- one Ir adatom on freestanding intact graphene with the in-plane lattice expanded by 6% biaxially: r²SCAN+rVV10 (remark: this method missed its lab check) binding energy (at its deepest site, against the free atom, positive if bound) 1.78 eV, energy relative to the free atom (at the transition state for passing through) 0.68 eV, energy relative to bulk Ir (at its deepest site) 5.81 eV, energy relative to bulk Ir (at the transition state for passing through) 8.26 eV
- one Re atom on free-standing pristine monolayer 1H-TaS2: RPBE on rev-vdW-DF2 geometries (remark: the same calculation in r2SCAN+rVV10 missed its lab check; a second code binds it more weakly) binding energy (at its deepest site, against the free atom, positive if bound) 5.11 eV, energy relative to the free atom (at the transition state for passing through) -2.29 eV
- one Sc atom on a free-standing 1H-WSe2 monolayer with a top-bottom Se vacancy pair at the closest possible separation: rev-vdW-DF2 on r²SCAN+rVV10 geometries (remark: the same calculation in r2SCAN+rVV10 missed its lab check) binding energy (at its deepest site, against the free atom, positive if bound) 4.07 eV, energy relative to the free atom (at the transition state for passing through) -1.18 eV, energy relative to an adatom on the pristine sheet (at its deepest site) -2.59 eV, energy relative to an adatom on the pristine sheet (at the transition state for passing through) 0.31 eV
- one Au atom on free-standing pristine graphene, at 2% biaxial tension: HSE06+rVV10 on r²SCAN+rVV10 geometries (remark: the same calculation in r2SCAN+rVV10 missed its lab check) binding energy (at its deepest site, against the free atom, positive if bound) 0.34 eV, energy relative to the free atom (at the transition state for passing through) 10.41 eV
- single Rh adatom on free-standing monolayer h-BN containing a B monovacancy with its 3 edge atoms substituted by O: r²SCAN+rVV10 (remark: this method missed its lab check) binding energy (at its deepest site, against the free atom, positive if bound) 1.05 eV, energy relative to the free atom (at the transition state for passing through) 0.70 eV, energy relative to bulk Rh (at its deepest site) 4.73 eV, energy relative to bulk Rh (at the transition state for passing through) 6.49 eV, energy relative to an adatom on the pristine sheet (at its deepest site) -0.05 eV, energy relative to an adatom on the pristine sheet (at the transition state for passing through) 1.70 eV
- Zr single atom on suspended monolayer h-BN with a single V_N defect: HSE06+rVV10 on r²SCAN+rVV10 geometries (remark: the same calculation in r2SCAN+rVV10 missed its lab check; a lower state that displaces an atom of the sheet isn't counted) binding energy (at its deepest site, against the free atom, positive if bound) 3.99 eV, energy relative to an adatom on the pristine sheet (at its deepest site) -2.88 eV
- one Au atom on free-standing pristine monolayer 1H-WSe2, at 2% biaxial tension: r²SCAN+rVV10 (remark: this method missed its lab check) binding energy (at its deepest site, against the free atom, positive if bound) 0.96 eV, energy relative to the free atom (at the transition state for passing through) 1.95 eV, energy relative to bulk Au (at its deepest site) 2.86 eV, energy relative to bulk Au (at the transition state for passing through) 5.76 eV
- Na single atom on pristine 1H-phase WS2 monolayer, free-standing: RPBE on r²SCAN+rVV10 geometries (remark: the same calculation in r2SCAN+rVV10 missed its lab check) binding energy (at its deepest site, against the free atom, positive if bound) 0.41 eV, energy relative to the free atom (at the transition state for passing through) 8.61 eV
- one Ru atom on a free-standing 1H-WS2 sheet missing one complete WS_6 trigonal prism: RPBE on r²SCAN+rVV10 geometries (remark: the same calculation in r2SCAN+rVV10 missed its lab check; the empty opening is metastable) binding energy (at its deepest site, against the free atom, positive if bound) 7.01 eV, energy relative to an adatom on the pristine sheet (at its deepest site) -5.09 eV
- one Fe atom on free-standing monolayer 1H-WS2 with one S vacancy in the upper face: rev-vdW-DF2 on r²SCAN+rVV10 geometries (remark: the same calculation in r2SCAN+rVV10 missed its lab check) binding energy (at its deepest site, against the free atom, positive if bound) 3.67 eV, energy relative to the free atom (at the transition state for passing through) 0.11 eV, energy relative to an adatom on the pristine sheet (at its deepest site) -1.72 eV, energy relative to an adatom on the pristine sheet (at the transition state for passing through) 2.06 eV
- Cu (Fm-3m), Ti_Cu-O_i pair, supercell of 108 sites, pair distance 1.82 Å, 4 shared host neighbours, O with 5 neighbouring Cu: RPBE on rescaled r²SCAN geometries (remark: not checked against measurements) binding energy (positive if they attract) 1.313 eV
- CuAl2 (I4/mcm), Ti_Al-H_i pair, θ phase structure, 96-site supercell, 3.49 Å apart, sharing no host neighbours, H beside 2 Al: RPBE on rescaled r²SCAN geometries (remark: not checked against measurements; the interaction reaches far, so further shells and periodic images may matter) binding energy (positive if they attract) -0.045 eV
- Ru (P63/mmc), Al_Ru-C_i pair, 96-site supercell, pair separation 4.51 Å, 1 common host neighbor, C coordinated by 6 Ru: PBEsol on rescaled r²SCAN geometries (remark: not checked against measurements; the interaction reaches far, so further shells and periodic images may matter) binding energy (positive if they attract) 0.091 eV
- one Re adatom on free-standing monolayer 1H-MoS2 with a 21.8° pentagon-heptagon tilt boundary containing Mo-Mo bonds: r²SCAN+rVV10 (remark: this method missed its lab check; a second code binds it more weakly) binding energy (at its deepest site, against the free atom, positive if bound) 6.16 eV
- single Cu atom on Se-deficient freestanding monolayer 1H-WSe2, one Se atom removed from the top surface: HSE06+rVV10 on r²SCAN+rVV10 geometries (remark: the same calculation in r2SCAN+rVV10 missed its lab check) binding energy (at its deepest site, against the free atom, positive if bound) 2.98 eV, energy relative to an adatom on the pristine sheet (at its deepest site) -2.06 eV
- one Ga atom on free-standing pristine monolayer 1T-PtS2: RPBE on r²SCAN+rVV10 geometries (remark: the same calculation in r2SCAN+rVV10 missed its lab check) binding energy (at its deepest site, against the free atom, positive if bound) 2.09 eV, energy relative to the free atom (at the transition state for passing through) 1.54 eV
- single Ta atom on freestanding monolayer 1H-WS2 with a V_W defect: rev-vdW-DF2 on r²SCAN+rVV10 geometries (remark: the same calculation in r2SCAN+rVV10 missed its lab check) binding energy (at its deepest site, against the free atom, positive if bound) 15.23 eV, energy relative to an adatom on the pristine sheet (at its deepest site) -12.99 eV
- W atom adsorbed on free-standing defective graphene with a tetravacancy, one C and its first-neighbour shell being absent: RPBE on r²SCAN+rVV10 geometries (remark: the same calculation in r2SCAN+rVV10 missed its lab check) binding energy (at its deepest site, against the free atom, positive if bound) 5.16 eV, energy relative to an adatom on the pristine sheet (at its deepest site) -5.11 eV
- single Cr atom on freestanding monolayer 1H-WS2 with a V_W defect: r²SCAN+rVV10 (remark: this method missed its lab check) binding energy (at its deepest site, against the free atom, positive if bound) 9.72 eV, energy relative to bulk Cr (at its deepest site) -5.97 eV, energy relative to an adatom on the pristine sheet (at its deepest site) -8.68 eV
- one Ir atom on a free-standing 1H-MoSe2 sheet missing one complete MoSe_6 trigonal prism: HSE06+rVV10 on r²SCAN+rVV10 geometries (remark: the same calculation in r2SCAN+rVV10 missed its lab check; includes a lasting relaxation of the sheet; the empty opening is metastable) binding energy (at its deepest site, against the free atom, positive if bound) 8.22 eV, energy relative to an adatom on the pristine sheet (at its deepest site) -5.42 eV
- Bi adatom on free-standing graphene with a divacancy having 4 edge C atoms substituted by O: r²SCAN+rVV10 (remark: this method missed its lab check) binding energy (at its deepest site, against the free atom, positive if bound) 0.20 eV, energy relative to the free atom (at the transition state for passing through) 2.10 eV, energy relative to bulk Bi (at its deepest site) 2.35 eV, energy relative to bulk Bi (at the transition state for passing through) 4.65 eV, energy relative to an adatom on the pristine sheet (at its deepest site) -0.02 eV, energy relative to an adatom on the pristine sheet (at the transition state for passing through) 2.28 eV
- one Pd atom on a suspended graphene membrane with two adjacent carbon atoms missing: rev-vdW-DF2 on r²SCAN+rVV10 geometries (remark: the same calculation in r2SCAN+rVV10 missed its lab check) binding energy (at its deepest site, against the free atom, positive if bound) 4.25 eV, energy relative to the free atom (at the transition state for passing through) -4.11 eV, energy relative to an adatom on the pristine sheet (at its deepest site) -2.95 eV, energy relative to an adatom on the pristine sheet (at the transition state for passing through) -2.81 eV
- Mo adatom on free-standing 1L 1H-MoTe2 with one top-face Te atom exchanged for O: RPBE on r²SCAN+rVV10 geometries (remark: the same calculation in r2SCAN+rVV10 missed its lab check) binding energy (at its deepest site, against the free atom, positive if bound) 3.27 eV, energy relative to the free atom (at the transition state for passing through) 0.23 eV, energy relative to an adatom on the pristine sheet (at its deepest site) -2.70 eV, energy relative to an adatom on the pristine sheet (at the transition state for passing through) 0.81 eV
- single Au atom on freestanding pristine monolayer PtSe2 in the 1T phase: HSE06+rVV10 on r²SCAN+rVV10 geometries (remark: the same calculation in r2SCAN+rVV10 missed its lab check) binding energy (at its deepest site, against the free atom, positive if bound) 1.36 eV, energy relative to the free atom (at the transition state for passing through) 1.10 eV
- one In atom on free-standing graphene with a hexavacancy (one ring removed): RPBE on r²SCAN+rVV10 geometries (remark: the same calculation in r2SCAN+rVV10 missed its lab check) binding energy (at its deepest site, against the free atom, positive if bound) 4.73 eV, energy relative to an adatom on the pristine sheet (at its deepest site) -4.36 eV
- single Rh atom on free-standing monolayer 1H-WS2 with a V_WS3 vacancy complex (one W and three neighbouring S, cut from the upper face): RPBE on r²SCAN+rVV10 geometries (remark: the same calculation in r2SCAN+rVV10 missed its lab check) binding energy (at its deepest site, against the free atom, positive if bound) 6.04 eV, energy relative to the free atom (at the transition state for passing through) -4.89 eV, energy relative to an adatom on the pristine sheet (at its deepest site) -3.99 eV, energy relative to an adatom on the pristine sheet (at the transition state for passing through) -2.84 eV
- one Ta atom on free-standing monolayer 1H-WSe2 with two neighbouring empty Se columns: HSE06+rVV10 on r²SCAN+rVV10 geometries (remark: the same calculation in r2SCAN+rVV10 missed its lab check) binding energy (at its deepest site, against the free atom, positive if bound) 7.41 eV, energy relative to the free atom (at the transition state for passing through) -6.11 eV, energy relative to an adatom on the pristine sheet (at its deepest site) -5.56 eV, energy relative to an adatom on the pristine sheet (at the transition state for passing through) -4.26 eV
- Ir single atom on pristine 1H-phase MoS2 monolayer, free-standing: r²SCAN+rVV10 (remark: this method missed its lab check) binding energy (at its deepest site, against the free atom, positive if bound) 3.20 eV, energy relative to the free atom (at the transition state for passing through) 0.00 eV, energy relative to bulk Ir (at its deepest site) 4.38 eV, energy relative to bulk Ir (at the transition state for passing through) 7.58 eV
- Fe/1T-PtSe2 monolayer with one upper-face Se monovacancy (one Fe atom, no substrate): r²SCAN+rVV10 (remark: this method missed its lab check) binding energy (at its deepest site, against the free atom, positive if bound) 4.50 eV, energy relative to bulk Fe (at its deepest site) 0.38 eV, energy relative to an adatom on the pristine sheet (at its deepest site) -2.33 eV
- single Na atom on free-standing graphene with a six-atom vacancy (one ring removed) whose 6 edge atoms are substituted by N: r²SCAN+rVV10 (remark: this method missed its lab check) binding energy (at its deepest site, against the free atom, positive if bound) 4.59 eV, energy relative to bulk Na (at its deepest site) -3.46 eV, energy relative to an adatom on the pristine sheet (at its deepest site) -3.67 eV
- one Ir atom on free-standing monolayer 1T-ZrS2 with one S vacancy in the upper face: rev-vdW-DF2 on r²SCAN+rVV10 geometries (remark: the same calculation in r2SCAN+rVV10 missed its lab check) binding energy (at its deepest site, against the free atom, positive if bound) 6.76 eV, energy relative to the free atom (at the transition state for passing through) -4.83 eV, energy relative to an adatom on the pristine sheet (at its deepest site) -1.13 eV, energy relative to an adatom on the pristine sheet (at the transition state for passing through) 0.80 eV
- one Bi atom on free-standing monolayer h-BN with a four-atom hole (one N and its three neighbours) whose 6 rim atoms are replaced by O: r²SCAN+rVV10 (remark: this method missed its lab check) binding energy (at its deepest site, against the free atom, positive if bound) 0.24 eV, energy relative to the free atom (at the transition state for passing through) 2.34 eV, energy relative to bulk Bi (at its deepest site) 2.31 eV, energy relative to bulk Bi (at the transition state for passing through) 4.89 eV, energy relative to an adatom on the pristine sheet (at its deepest site) -0.06 eV, energy relative to an adatom on the pristine sheet (at the transition state for passing through) 2.52 eV